Simulation summary

crystal & symmetry & case & functional & r2SCAN BTE lattice thermal conductivity along c at 295 K [W m-1 K-1] \\
\hline
Lu2O3 & Ia-3 & temperature: 295 & r²SCAN & 14.09 \\